amorphous In-Zn mixed oxide with a molar In-to-Zn ratio of 1:3, Zn atom (bonded to 4 O; 3.47 Å from the defect) at an O vacancy (charge 0; the missing O was bonded to 2 In and 1 Zn; nearest metals Zn at 1.2 Å, In at 1.9 Å, In at 2.1 Å, Zn at 3.2 Å and Zn at 3.4 Å); LAK on r2SCAN geometries (remark: such values missed their lab check; a learned potential made the glass); ⁶⁷Zn quadrupole coupling C_Q (eQV_zz/h): 15.8 MHz
amorphous Ga-Zn mixed oxide with a molar Ga-to-Zn ratio of 1:5, Zn atom (bonded to 5 O; to 4 O without the defect; 2.51 Å from the defect) at interstitial H (charge +1; as a hydroxyl; nearest metals Zn at 2.4 Å, Zn at 2.4 Å, Zn at 2.5 Å, Zn at 2.5 Å and Zn at 2.7 Å); r²SCAN (remark: such values missed their lab check; a learned potential made the glass); ⁶⁷Zn quadrupole coupling C_Q (eQV_zz/h): -20.0 MHz; asymmetry parameter of the nuclear quadrupole interaction: 0.73
amorphous Ga-Zn mixed oxide with a molar Ga-to-Zn ratio of 1:2, Zn atom (bonded to 4 O; 3.67 Å from the defect) at an O vacancy with one H 3.8 Å away (charge -1; as H on metal; the missing O was bonded to 2 Ga and 1 Zn; the metals nearest to the vacant site are Zn at 1.7 Å, Ga at 1.8 Å, Zn at 2.1 Å, Zn at 2.4 Å and Zn at 2.8 Å); HSE06 on r2SCAN geometries (remark: such values missed their lab check; a learned potential made the glass; metals trap two of the electrons, and in HSE06 such forms are almost never as stable as charge +1); ⁶⁷Zn quadrupole coupling C_Q (eQV_zz/h): -22.2 MHz
amorphous In-Zn mixed oxide with a molar In-to-Zn ratio of 1:2, Zn atom (bonded to 4 O; 2.37 Å from the defect) at interstitial H (charge +1; as a hydroxyl; nearest metals Zn at 2.4 Å, Zn at 2.4 Å, Zn at 2.5 Å, Zn at 2.6 Å and In at 2.8 Å); LAK on r2SCAN geometries (remark: such values missed their lab check; a learned potential made the glass; the sign means little, as η is near 1); ⁶⁷Zn quadrupole coupling C_Q (eQV_zz/h): -18.6 MHz
amorphous Ga-Zn mixed oxide with a molar Ga-to-Zn ratio of 1:1, Zn atom (bonded to 4 O at 1.93 to 2.00 Å), no defects, quench #8; r2SCAN with semicore states (remark: such values missed their lab check; a learned potential made the glass); ⁶⁷Zn quadrupole coupling C_Q (eQV_zz/h): 18.2 MHz
amorphous In-Zn mixed oxide with a molar In-to-Zn ratio of 2:1, Zn atom (bonded to 5 O at 1.91 to 2.36 Å), no defects, quench #8; LAK on r2SCAN geometries (remark: such values missed their lab check; a learned potential made the glass); ⁶⁷Zn quadrupole coupling C_Q (eQV_zz/h): -23.2 MHz
amorphous In-Zn mixed oxide with a molar In-to-Zn ratio of 1:5, Zn atom (bonded to 4 O; 3.92 Å from the defect) at interstitial H (charge -1; as H on metal; nearest metals Zn at 1.7 Å, Zn at 1.8 Å, Zn at 2.2 Å, Zn at 2.7 Å and Zn at 2.7 Å); r²SCAN (remark: such values missed their lab check; a learned potential made the glass; usually not the lowest form at this charge); ⁶⁷Zn quadrupole coupling C_Q (eQV_zz/h): 34.4 MHz; asymmetry parameter of the nuclear quadrupole interaction: 0.27
amorphous indium gallium zinc oxide with an atomic ratio of In:Ga:Zn = 1:3:6, Zn atom (bonded to 4 O; 2.99 Å from the defect) at an O vacancy holding two H (charge 0; as two H on metals; the missing O was bonded to 4 Zn; nearest metals Zn at 1.8 Å, Zn at 2.1 Å, Zn at 2.4 Å, Zn at 2.8 Å and Ga at 3.4 Å); HSE06 on r2SCAN geometries (remark: such values missed their lab check; a learned potential made the glass); ⁶⁷Zn quadrupole coupling C_Q (eQV_zz/h): 19.4 MHz
amorphous Ga-Zn mixed oxide with a molar Ga-to-Zn ratio of 2:1, Zn atom (bonded to 5 O; to 6 O without the defect; 3.83 Å from the defect) at an O vacancy (charge 0; the missing O was bonded to 2 Ga and 2 Zn; nearest metals Zn at 2.1 Å, Ga at 2.2 Å, Ga at 2.2 Å, Zn at 2.3 Å and Ga at 3.5 Å); HSE06 on r2SCAN geometries (remark: such values missed their lab check; a learned potential made the glass); ⁶⁷Zn quadrupole coupling C_Q (eQV_zz/h): 19.8 MHz